r2SCAN+rVV10 run on SrSn₂Te₄ [No. 63] finished: Sr 4d projected DOS at the Fermi level (states/eV per Sr atom) = 0.012, Sn 5s projected DOS at the Fermi level (states/eV per Sn atom) = 0.022, Sn 5p projected DOS at the Fermi level (states/eV per Sn atom) = 0.031, Te 5s projected DOS at the Fermi level (states/eV per Te atom) = 0.006, Te 5p projected DOS at the Fermi level (states/eV per Te atom) = 0.055
DFT (r2SCAN) run on Ba₂Pd₆AlSn [No. 12] finished: Ba 5d projected DOS at the Fermi level (states/eV per Ba atom) = 0.22, Pd 4d projected DOS at the Fermi level (states/eV per Pd atom) = 0.17, Al 3p projected DOS at the Fermi level (states/eV per Al atom) = 0.42, Sn 5s projected DOS at the Fermi level (states/eV per Sn atom) = 0.038, Sn 5p projected DOS at the Fermi level (states/eV per Sn atom) = 0.70
DFT (r2SCAN) run on SrCu₈P₄ [No. 87] finished: Sr 4d projected DOS at the Fermi level (states/eV per Sr atom) = 0.16, Cu 3d projected DOS at the Fermi level (states/eV per Cu atom) = 0.15, P 3p projected DOS at the Fermi level (states/eV per P atom) = 0.45
DFT (r2SCAN) run on CuSc₂SeS₃ [No. 166] finished: Cu 3d projected DOS at the Fermi level (states/eV per Cu atom) = 0.79, Sc 3d projected DOS at the Fermi level (states/eV per Sc atom) = 0.11, Se 4p projected DOS at the Fermi level (states/eV per Se atom) = 0.70, S 3p projected DOS at the Fermi level (states/eV per S atom) = 0.39